| compound | symmetry | case | method | conduction band minimum below the vacuum level [eV] | experiment |
|---|---|---|---|---|---|
| Al3B2As5 | R3m | (11-20) surface, 7.5 Å film | mTASK | 3.7 | - |
| In2Te3 (diindium tritelluride) | R-3c, rhombohedral | (0001) surface plane, 10.0 Å film | BLYP | 5.0 | - |
| Cs2TlRuF6 | Fm-3m, cubic | (1 1 0) surface plane, 13.0 Å film | mBEEF | 3.7 | - |
| CaC4O4 (calcium squarate) | I41/amd, tetragonal | (1 1 0) surface plane, 9.7 Å film | PBEsol+D3(BJ) | 3.3 | - |
| Ca2Hf3O8 | C2/m, monoclinic | (1 1 0) surface plane, 16.4 Å film | N12 | 1.9 | - |
| BeZnS2 | - | slab model of the (010) surface, about 12 Å thick ({10-10} on the underlying hexagonal axes), with Te for the outermost S | WC | 3.0 | - |
| h-boron nitride | P63/mmc, hexagonal | two-dimensional crystal, 3 layers | LDA | 2.0 | BN (cubic, F-43m): electron affinity = -0.3 eV |
| Cd4HgS3Te2 | Cm | (010) surface, 8.6 Å film | BLYP | 3.6 | - |